Computed values

A neutral N-site vacancy (site 5 of 5) in Zr$_3$Hf$_3$CN$_5$ (No. 156) (supercell size: 36 atoms) was studied in DFT (r2SCAN), where its average outward breathing displacement of the defect's nearest neighbours equals 0.056 angstrom and its maximum host-atom displacement equals 0.078 angstrom.